Computed values

Q: What does rev-vdW-DF2//r2SCAN+rVV10 give for trichloro(cyclopentadienyl)hafnium adsorbed on a full inhibitor layer of (dimethylamino)trimethylsilane (bound by SiMe3(NMe2) + H* → SiC3H9* + C2H7N; 2.8 per nm²), less one molecule per cell, on a-SiO2 (4.1 OH/nm²) (surface cell area 1.45 nm²) (remark: not checked against measurements; one patch of a glass that a learned potential made; the slab has a lower form)?
A: The adsorption energy of the intact molecule, negative when bound is -0.68 eV.